DFT results

## wurtzite aluminum nitride (P6₃mc), aluminum-site vacancy next to hydrogen in an interstitial position, charge -1, spin 1/2, about Cs symmetry, nucleus: Al with 4 N at 1.87 to 1.90 Å, 1.87 Å from the atom with the most spin
DD-PBE0 on HSE06 geometries results
²⁷Al quadrupolar coupling constant: 3.93 MHz
integrated spin magnetization in the atom's Voronoi volume: 0.001 electrons

## α-alumina (R3̄c), tungsten in an interstitial position, charge +1, spin 1/2, about Ci symmetry, nucleus: Al with 6 O at 1.83 to 2.01 Å, 2.86 Å from the atom with the most spin, mean of 2 alike
r2SCAN on HSE06 geometries results
remark: the sign means little, as η is near 1
²⁷Al quadrupolar coupling constant: -2.82 MHz